isolated neutral Sc–Au atom pair, pair potential normalized to the Coulomb repulsion of the bare nuclei, lowest electronic state obtained by scalar-relativistic r²SCAN (remark: not checked against measurements) -> screening function at r = 2.2 Å -0.000249
B2 MgAg by TASK (remark: not checked against measurements) -> resistivity–mean free path product, constant-λ approximation 9.41 ×10⁻¹⁶ Ω m²
one Ti adatom on unsupported pentagonal single-layer PdS2 by dielectric-dependent range-separated hybrid r²SCAN -> most stable charge state for E_F at midgap 0.00 e, largest stable q (signed) 0.00 e, stable charge state, min. -1 e
dissociative attachment process e + BHI → I⁻ + BH in the gas phase by ωB97M-V//ωB97X-D3(BJ) (remark: not checked against measurements) -> reaction threshold energy from thermochemistry at 0 K -0.26 eV
hexagonal dipalladium silicide [#189], atomic site-swapping disorder, S_LRO = 0.76, versus 1 for the ordered crystal and 0 for random site occupancy by PBEsol (remark: part may come from the host's own distortion; the lattice partly rebuilt itself on relaxing; a cell changed shape, which a film might not allow; not fully relaxed) -> r.m.s. atomic displacement √⟨u²⟩ relative to the lattice sites 0.66 angstrom, largest principal strain against the perfect crystal at equal volume (in any cell, uncertain by up to 2 points) 7.9 %
reaction Mo(C6H6)* + O* → Mo(cyclo[CCHCHCHCHCH])* + OH* on Mo(321) by RPBE//rev-vdW-DF2 (remark: the barrier may be far too high, as the path may not begin at the reactant's lowest pose) -> E_a relative to separately adsorbed reactants 1.16 eV
OH-terminated amorphous Ta2O5 (4.7 OH nm⁻²), H2 adsorbed on a full inhibitor layer of acetylacetone (enol) (bound by Hacac + OH* → C5H7O2* + H2O; 3.1 per nm²), lateral cell area 1.27 nm², under 10 Pa of gas by transition-state theory on ωB97M-V//r²SCAN+rVV10 (remark: r2SCAN+rVV10 missed its lab check on layers' densities and losses; one patch of a glass that a learned potential made; the slab has a lower form) -> lg θ_eq for molecular adsorption at 250 °C, with no reactions considered -7.1
bare CoSi2(111), ending in a Si-Co-Si trilayer, B atom (in BCl2; bonded to 2 Cl, and to Co of the surface) of reacted BCl3 (split into BCl2 (on Co and Si) and Cl (on Co and Si)), coverage 0.91 per nm² by r²SCAN+rVV10 (remark: other products may be lower) -> minimum B–Cl bond length 1.78 angstrom, longest B–Cl bond length 1.90 angstrom, d(B–Co_surf) 1.94 angstrom, z − z(top heavy atom of the adsorbate-free surface) 1.4 angstrom
am-InGaZnO4, Zn atom (bonded to 4 O; to 5 O without the defect; 2.50 Å from the defect) at an O vacancy (charge 0; the missing O was bonded to 1 In, 1 Ga and 2 Zn; nearest metals Ga at 1.8 Å, In at 2.3 Å, Zn at 2.5 Å, Zn at 2.5 Å and Zn at 3.2 Å) by LAK on r²SCAN geometries (remark: such values missed their lab check; a learned potential made the glass) -> nuclear quadrupole coupling constant C_Q of ⁶⁷Zn 26.9 MHz
TiSi2 [Fddd], Ge on Si's site, with a the shortest axis and c the longest by r2SCAN (remark: not checked against measurements) -> ΔE_f relative to the most stable Ge site (Ti-rich limit set by E_f = 0 for a native defect) 0.00 eV, ΔE_f relative to the most stable Ge site (Si-rich limit set by E_f = 0 for a native defect) 0.02 eV, defect formation energy relative to the lowest-energy Ge site, with chemical potentials halfway between their extremes 0.00 eV
gas-phase ion-pair formation e⁻ + Ta(NMe2)5 → Ta(NMe2)4⁺ + NMe2⁻ + e⁻ by B2GP-PLYP-D3(BJ)//ωB97X-D3(BJ) (remark: not checked against measurements) -> reaction threshold energy from thermochemistry at 0 K 6.73 eV
hydroxylated monoclinic HfO2(001), with 7.6 bridging OH per nm², after replacing 1.9 OH per nm² by Br, 1.05 nm² cell by r²SCAN+rVV10 (remark: from a provisional projection) -> avg. ICOHP (Hf–O back bonds, intact), before modification, surface Hf binding 1 added Br -5.16 eV, avg. ICOHP (Hf–O back bonds, intact), after modification, surface Hf bound to 1 added Br -4.99 eV
cubic aluminium [#225], F_Al–H_i pair (with F off-center), 108-site supercell, F–H distance 2.56 Å, no shared host neighbors, F coordinated by 3 Al and H by 3 Al by r2SCAN (remark: not checked against measurements; may include binding to the vacancy beside F; the interaction reaches far, so further shells and periodic images may matter) -> binding energy of the complex (positive if association is favoured) 0.468 eV
Ge-doped, O-deficient polar orthorhombic Pca2_1 ZrO2 with Ge on 3.12% of cation sites and uncompensated vacancies on 3.12% of O sites, fully relaxed, one Zr31GeO62 SQS, uniform shift-across (SA) switching path through Pbcm, O passing through the cation planes by PBEsol (remark: the same calculation in r2SCAN+rVV10 missed its lab check; real films switch at far lower fields) -> E_c,int from the path's maximum slope, forward direction 12.2 MV/cm, intrinsic coercive field for backward switching, from the steepest slope of the energy path 12.2 MV/cm
rearranged OH-terminated amorphous Al2O3 with 1.8 OH/nm² replaced by Cl, A = 1.11 nm² per surface cell by HSE06//r²SCAN+rVV10 (remark: a rebuilt layer, which a real surface needn't reach; one patch of a glass that a learned potential made) -> vacuum-level shift ΔE_vac from the unmodified surface, with the slab-interior potential as reference 1.45 eV
isolated Ru adatom on Ru(0001) with 0.25 ML of Cr substituted into the surface layer by transition-state theory on RPBE with PBEsol's prefactor (remark: not checked against measurements; functionals disagree on its spin; the added element's arrangement is assumed) -> surface-diffusion hop rate per path, lowest-barrier direction, 25 °C 220 s⁻¹, surface-diffusion hop rate per path, lowest-barrier direction, 100 °C 23000 s⁻¹, surface-diffusion hop rate per path, lowest-barrier direction, 250 °C 4.7e+06 s⁻¹, surface-diffusion hop rate per path, lowest-barrier direction, 400 °C 9e+07 s⁻¹
bare α-MoO3(010), ligand transfer O* + Hhfac → O-H* + hfac*, which hands hfac to a top Mo atom (originally bonded to 6 O), 1.29 nm² cell by RPBE//r²SCAN+rVV10 (remark: not checked against measurements; a surface atom is also pulled from its site; the slab may be too thin) -> reaction energy ΔE_r from the isolated reactants to the product 1.59 eV
cubic wolfram [#229], freestanding 4.04-nm-thick (110)-oriented thin film, at 300 K, for charge transport in the [001] direction in a slab of 18 atomic planes by PBEsol + non-self-consistent spin-orbit coupling on rescaled r²SCAN geometries (remark: not checked against measurements) -> ballistic conductance per unit width at E − E_F = -0.2 eV 46.5 G₀/nm, ballistic conductance per unit width at E − E_F = -0.1 eV 46.8 G₀/nm, ballistic conductance per unit width at E − E_F = +0.1 eV 51.0 G₀/nm, ballistic conductance per unit width at E − E_F = +0.2 eV 55.5 G₀/nm
(Sc, Ta) co-doped rutile TiO2 with 1 Sc and 1 Ta on Ti sites in 16 formula units, lowest arrangement found, stress-free, space group Fmm2, the ideal rutile cell's axes a ≤ b by LDA (remark: the same calculation in r2SCAN+rVV10 missed its lab check; functionals disagree on how polar it is; undoped rutile TiO2 comes out much too soft) -> soft-mode frequency along the a axis 45 cm-1, soft phonon frequency for polarization along b 45 cm-1, soft-mode wavenumber along c 38 cm-1, soft-mode dielectric strength normalised to the sum over all polar phonons (E ∥ a) 0.31, Δε_soft/ε_ion along b 0.31, soft-mode fraction of the ionic dielectric constant along c 0.77
surface step MoF5* + SiI3* → MoF4* + SiFI3* on the silicon-terminated (112) face of tetragonal MoSi2 by RPBE//rev-vdW-DF2 (remark: only an estimate, as no saddle converged) -> E_a relative to separately adsorbed reactants 2.62 eV
transition state of the gas-phase reaction Ru(C2H5)Cp(CO)2 + SiH3OH → Ru(OSiH3)Cp(CO)2 + C2H6, singlet path; second reactant: a molecular model of a lone silanol, in its smallest model; surface modeled: silica by ωB97X-D3(BJ) -> bond-forming H···C distance 1.48 angstrom, MBO(H···C) for the bond being formed 0.38
wurtzite AlN with Mg on 4.17% of the cation sites and Si on 4.17% of the cation sites, stress-free, one quasi-random Al44Mg2Si2N48 cell by HSE06 (remark: this method missed its lab check) -> calculated electronic band gap (counting any defect levels) 5.37 eV
amorphous ternary oxide containing gallium and zinc in a mole ratio of 2 to 1, Ga atom (bonded to 4 O; 3.41 Å from the defect) at an O vacancy (charge 0; the missing O was bonded to 1 Ga and 2 Zn; nearest metals Zn at 1.3 Å, Ga at 1.8 Å, Zn at 2.8 Å, Ga at 3.0 Å and Zn at 3.1 Å) by HSE06 on r²SCAN geometries (remark: such values missed their lab check; a learned potential made the glass; includes a lasting rearrangement of the glass) -> ⁷¹Ga quadrupole coupling C_Q (eQV_zz/h) -14.8 MHz
ZnTe [F-43m], Cu on Zn's site by DD-RSH-CAM (remark: this charge state isn't settled) -> nearest-neighbor Cu-Te distance (charge state +1) 2.56 angstrom, magnitude of the Cu displacement from its lattice site for defect charge +1 0.01 angstrom, nearest-neighbor Cu-Te distance (charge state 0) 2.57 angstrom, magnitude of the Cu displacement from its lattice site for defect charge 0 0.01 angstrom, nearest-neighbor Cu-Te distance (charge state -1) 2.57 angstrom, magnitude of the Cu displacement from its lattice site for defect charge -1 0.02 angstrom
rutile TiO2 with 2 Al for Ti and 1 O vacancy in 8 formula units, lowest arrangement found, (001) film clamped to the lattice of RuO2, space group Cm, the ideal rutile cell's axes a ≤ b, single domain at 0 K and fixed strain by LDA (remark: the same calculation in r2SCAN+rVV10 missed its lab check; r2SCAN+rVV10 missed a lab check of how strain shifts anatase's soft mode; undoped rutile TiO2 comes out much too soft) -> change in out-of-plane polarization from 0 to 1 MV/cm, for the softer sign of the field 5.64 μC cm⁻², dielectric energy storage density under 1 MV/cm perpendicular to the film for the softer field sign 2.83 J/cm³
zircon (ZrSiO4), La substituting for Zr (La_{Zr}), global-minimum configuration found for each charge state by HSE06 (remark: the supercell may bias an open shell's anisotropy; not checked against measurements) -> defect level E(+1/0) − E_v, hydrostatic strain with ΔV/V₀ = -1.5% 0.137 eV, defect level E(+1/0) − E_v, hydrostatic strain with ΔV/V₀ = +1.5% 0.153 eV, CTL (+1/0) referenced to the valence band edge, -2% in-plane biaxial strain on (001) 0.116 eV, CTL (+1/0) referenced to the valence band edge, +2% in-plane biaxial strain on (001) 0.164 eV, Fermi level above E_V at which the stable charge state changes between +1 and 0, for the lowest-energy defect orientation at -1% strain under uniaxial stress along [100] 0.129 eV, Fermi level above E_V at which the stable charge state changes between +1 and 0, for the lowest-energy defect orientation at +1% strain under uniaxial stress along [100] 0.145 eV
adsorbed CH2NH on Co/Si-terminated CoSi(100) by detailed balance with unit sticking on rev-vdW-DF2 (remark: this method missed its lab check on binding energies) -> log10 of the desorption rate constant in s⁻¹ at 200 °C -2.3, log10 of the desorption rate constant in s⁻¹ at 300 °C 1.2, log10 of the desorption rate constant in s⁻¹ at 400 °C 3.6
amorphous In-Ga-Zn oxide (In:Ga:Zn = 2:1:3), O atom (bonded to 1 In, 1 Ga and 1 Zn; 3.70 Å from the defect) at interstitial H (charge +1; as a hydroxyl; nearest metals Ga at 2.4 Å, In at 2.6 Å, In at 2.7 Å, In at 2.8 Å and In at 3.1 Å) by r2SCAN (remark: such values missed their lab check; a learned potential made the glass) -> nuclear quadrupole coupling constant C_Q of ¹⁷O 4.90 MHz, EFG asymmetry parameter η 0.30
isolated neutral Ar–Ta atom pair, head-on impact, CM-frame energies, lowest electronic state obtained by scalar-relativistic ωB97M-V (remark: not checked against measurements) -> classical turning point at 300 eV 0.835 angstrom, classical turning point at 1000 eV 0.595 angstrom, classical turning point at 3000 eV 0.4222 angstrom
gaseous NbCl3, name: niobium trichloride by ωB97M-V//ωB97X-D3(BJ) -> contribution of niobium 4d atomic orbitals to the molecular orbital holding the excess electron in the relaxed anion 82 %, contribution of chlorine 3p atomic orbitals to the molecular orbital holding the excess electron in the relaxed anion 13 %, residual weight of the relaxed anion's extra-electron orbital after projecting out the occupied free-atom shells 4 %, rms radius of the added electron's orbital at the anion equilibrium geometry 1.5 angstrom
non-crystalline In–Ga–Zn oxide with [In]:[Ga]:[Zn] = 3:1:2, O atom (neighbours Ga at 1.83 Å (which has 4 O), Zn at 1.98 Å (4 O), In at 2.16 Å (5 O), In at 2.57 Å (5 O); 3.87 Å from the defect) at an O vacancy (charge +2; the missing O was bonded to 3 In and 1 Zn; nearest metals Zn at 1.9 Å, In at 2.3 Å, In at 2.4 Å, In at 2.6 Å and In at 3.4 Å) by r²SCAN with a full core hole (remark: such values missed their lab check; a learned potential made the glass; includes a lasting rearrangement of the glass) -> shift in the O K-edge absorption threshold with respect to the same atom without the defect -0.25 eV, shift in the center of gravity of the O K-edge absorption relative to the same atom without the defect 0.05 eV
gas-phase reaction CHCF → CHC + F by a collision-limit estimate on PBE0-D3(BJ) with Lindemann falloff (remark: not checked against measurements) -> common logarithm of an upper bound to k in s⁻¹ at 300 °C, N2 bath gas at 100 Pa -36.2